Simulation summary

r2SCAN meta-GGA predicts that the Cu$_4$SO$_4$Te(210) surface [P2$_1$3, No. 198] has a surface energy per unit area of 0.39 J/m².
r2SCAN meta-GGA gives the MnMgSiO$_4$(110) surface [Imma, No. 74] (remark: may be polar) a surface energy per unit area of 0.71 J/m².
r2SCAN meta-GGA gives AlSiTe$_3$ [P-31m, No. 162] an electronic contribution to the dielectric constant from r2SCAN of 10.10.
isotropic Eliashberg theory in PBEsol predicts that Nb$_2$Zr$_2$C$_3$ [C2/m, No. 12] has a superconducting T$_c$ within the isotropic approximation to Eliashberg theory of 0.0 K.
AMSET without the carriers' screening of phonons (r2SCAN's bands fitted to HSE06's, with spin-orbit coupling) gives CuAu-ordered GaCuS$_2$ a relative contribution of polar optical phonons to electron scattering in the pure crystal at 600 K of 94 %, an AMSET n-type PF_best/PF_worst at 600 K and the optimal doping for the best axis of 1.2, a maximum n-type power factor along the best axis at 600 K (AMSET) of 6.4 μW/(cm K²), an electron conductivity σ$_n$ at 600 K (10¹⁹ electrons/cm³, AMSET) of 150 S/cm and an AMSET carrier mobility at an n-type doping level of 10¹⁹ cm⁻³ and T = 600 K of 94 cm²/(V s).
r2SCAN+rVV10 predicts that the (112) surface of RbPb2Sn2 [I4/mmm] has a vacuum work function of 3.76 eV.
r2SCAN meta-GGA predicts that In$_3$ZnSc$_4$ [P4/mmm, No. 123] has a density of 5.73 g cm⁻³, a formation energy with respect to competing phases of 10 meV atom⁻¹, an E$_{coh}$ per atom of 3.61 eV/atom and a density of states at the Fermi level of 0.45 per eV per atom.
HSE06 hybrid DFT gives Ag$_7$Te$_2$Br$_3$ [Cmc2$_1$, No. 36] a theoretical E$_{gap}$ of 1.52 eV.